DFT (r2SCAN) run on ZrTi3P2Se4 (space group Pm) (remark: doubtful: it includes the strain energy of another functional's geometry) finished: E_mix (ref. Ti2PSe2 and Zr2PSe2, both R-3m) = 16.75 meV per atom